At the r2SCAN+U and HSE06 level, elpasolite Cs2KFeF6 shows a highest polar longitudinal frequency of 514 cm-1.
At the r2SCAN meta-GGA level, Mg4P6N12Te in I-43m, cubic shows a volume of 12.9 Å³ per atom.
According to r2SCAN+rVV10 and r2SCAN, SbS2 in C2/m has a hole Frohlich coupling of 1.59, a hole polaron binding of 29 meV, a hole polaron mass of 0.48 m_e and a mean longitudinal polar phonon of 19 meV.
At the r2SCAN meta-GGA level, LaTaN3 in Cm, monoclinic (at 300 K) shows a frequency below which heat is carried (50%) of 61 cm-1 and a frequency below which heat is carried (90%) of 204 cm-1.